Task: estimate the r2SCAN+rVV10 result for monoclinic In6PAs2Sb3 (No. 8) (biaxial ε_∥ = -0.5%, (100) plane).
Answer: DOS within ~0.4 eV of E_F 0.392 states/eV per atom

Q: What does PBEsol give for tetragonal MnFePtNi9 (No. 99)?
A: The DOS within ~0.4 eV of E_F is 1.159 states/eV per atom, the spin polarization P close to the Fermi level is -38.65 % and the largest single-site spin moment (m_max) is 3.259 μ_B.

Q: What does PBEsol give for monoclinic Pd4GeSi3 (No. 11)?
A: The DOS within ~0.4 eV of E_F is 0.269 states/eV per atom.

Task: estimate the PBEsol result for C14 CaMg2.
Answer: DOS within ~0.4 eV of E_F 0.680 states/eV per atom

Task: estimate the LDA result for trigonal Si2CGe (No. 156).
Answer: DOS within ~0.4 eV of E_F 0.187 states/eV per atom

Task: estimate the r2SCAN+SOC result for monoclinic PdNi7Ge4Si4 (No. 6).
Answer: DOS within ~0.4 eV of E_F 0.288 states/eV per atom

Q: What does PBEsol give for Na9Ga4 (Cmcm) (+2% biaxial strain in the (001) plane) (remark: doubtful)?
A: The DOS within ~0.4 eV of E_F is 0.409 states/eV per atom.

Q: What does PBE give for tetragonal Co2Ni3Si10 (No. 139) (biaxial ε_∥ = -1.5%, (001) plane)?
A: The DOS within ~0.4 eV of E_F is 0.204 states/eV per atom.

Q: What does PBEsol give for trigonal WNiAl10 (No. 149)?
A: The DOS within ~0.4 eV of E_F is 0.481 states/eV per atom.

Q: What does optB88-vdW give for LaTi2NbO7 (Cmcm)?
A: The DOS within ~0.4 eV of E_F is 0.528 states/eV per atom, the spin polarization P close to the Fermi level is 57.13 % and the largest single-site spin moment (m_max) is 0.554 μ_B.

Task: estimate the PBE result for hexagonal Nb3AlC2 (No. 194).
Answer: DOS within ~0.4 eV of E_F 0.290 states/eV per atom

Task: estimate the GFN1-xTB (tight binding) result for WMo2VS8 (Pmm2) (-2.25% biaxial strain in the (100) plane, other dimensions held).
Answer: DOS within ~0.4 eV of E_F 0.424 states/eV per atom, energy relative to the unstrained structure 7.052 meV per atom and average in-plane stress (tensile positive) -3.285 GPa

Task: estimate the PBE result for orthorhombic AuCuAl4 (No. 66) (+1.2% [100] uniaxial strain).
Answer: DOS within ~0.4 eV of E_F 0.359 states/eV per atom, energy relative to the unstrained structure 0.907 meV per atom and uniaxial tensile stress (negative in compression) 1.156 GPa

Task: estimate the AM05 result for rhombohedral TaNb6N7 (No. 166).
Answer: DOS within ~0.4 eV of E_F 0.486 states/eV per atom

Q: What does PBE give for monoclinic RuNbO4 (No. 14)?
A: The DOS within ~0.4 eV of E_F is 0.290 states/eV per atom and the relative energy E_rel (reference: Cmmm structure) is -50.46 meV per atom.

Q: What does WC give for rhombohedral TiSn3Se8 (No. 166) (in the TiSn3S8 lattice)?
A: The DOS within ~0.4 eV of E_F is 0.371 states/eV per atom.

Task: estimate the LAK result for monoclinic ZrVSe4 (No. 7).
Answer: DOS within ~0.4 eV of E_F 0.240 states/eV per atom, spin polarization P close to the Fermi level 66.83 % and largest single-site spin moment (m_max) 1.584 μ_B

Task: estimate the r2SCAN result for CrMn3O8 (C2/m).
Answer: DOS within ~0.4 eV of E_F 0.175 states/eV per atom, spin polarization P close to the Fermi level -86.90 % and largest single-site spin moment (m_max) 2.748 μ_B

Q: What does LDA give for monoclinic Zr4Cr3N7 (No. 12)?
A: The DOS within ~0.4 eV of E_F is 0.348 states/eV per atom, the spin polarization P close to the Fermi level is 7.27 % and the largest single-site spin moment (m_max) is 2.825 μ_B.

Q: What does MS2 give for monoclinic VPt7Si5Ge3 (No. 6)?
A: The DOS within ~0.4 eV of E_F is 0.358 states/eV per atom.

Q: What does PBEsol give for Li2Pt7Pd7 (Cm)?
A: The DOS within ~0.4 eV of E_F is 1.087 states/eV per atom.

Q: What does PBE give for orthorhombic Co2RuO4 (No. 74)?
A: The DOS within ~0.4 eV of E_F is 0.551 states/eV per atom, the spin polarization P close to the Fermi level is -13.38 % and the largest single-site spin moment (m_max) is 2.149 μ_B.

Task: estimate the revTPSS result for ZrMoIr2Si2 (Pmc21).
Answer: DOS within ~0.4 eV of E_F 0.485 states/eV per atom

Task: estimate the TPSS result for trigonal HfTiNbN3 (No. 164) (+3% [0001] uniaxial strain).
Answer: DOS within ~0.4 eV of E_F 0.401 states/eV per atom